Calculated properties

Ba8Pd5Ag in I-4 / r2SCAN meta-GGA / worst-axis ρ_0λ: 38.2 ×10⁻¹⁶ Ω m²